Computed values

Calculations on PbGe3S2Se2 in Imm2 with optB88-vdW yield a min. optical phonon freq. at Γ (imag. as negative) of -130.1 cm^-1.